DFT results

We ran DFT (r2SCAN) on an O atom (bonded to 2 Ga and 1 Zn; 3.84 Å from the defect) at interstitial H (charge +1; as a hydroxyl; nearest metals Ga at 2.5 Å, Zn at 2.5 Å, In at 3.0 Å, Ga at 3.4 Å and In at 3.4 Å) in amorphous InGaZnO_x (In/Ga/Zn molar ratio 1/4/1) (remark: not checked against measurements; a learned potential made the glass; without the cell's charged background, about 0.2 eV higher per unit of positive charge; with the core hole its sign may differ) and found that its initial-state contribution to the O 1s binding energy shift from the average over O atoms in the defect-free film is 0.01 eV and its initial-state O 1s core-level binding energy shift relative to the same atom in the defect-free structure is -0.01 eV. We ran DFT (r2SCAN) on an O atom (bonded to 1 In and 2 Zn; 2.31 Å from the defect) at interstitial H (charge +1; as a hydroxyl; nearest metals Zn at 2.5 Å, Zn at 2.6 Å, In at 2.8 Å, Zn at 2.9 Å and Zn at 3.0 Å) in amorphous InGaZnO_x (In/Ga/Zn molar ratio 2/1/2) (remark: not checked against measurements; a learned potential made the glass; without the cell's charged background, about 0.2 eV higher per unit of positive charge; with the core hole its sign may differ) and found that its initial-state contribution to the O 1s binding energy shift from the average over O atoms in the defect-free film is -0.12 eV and its initial-state O 1s core-level binding energy shift relative to the same atom in the defect-free structure is 0.27 eV.